1. PbSnZnSe3 (I4mm): r2SCAN+rVV10 mean atomic volume 26 A^3/atom